Computed values

We ran hybrid DFT (HSE06) on a W-on-Ge substitution in amorphous Ge<sub>33.33</sub>O<sub>66.67</sub> (mean across sites) (remark: this method missed its lab check; a learned potential made the glass; often inside a band) and found that its unrelaxed charge transition level, energy below E<sub>CBM</sub>, +1 → 0 in the +1 geometry is -0.03 eV.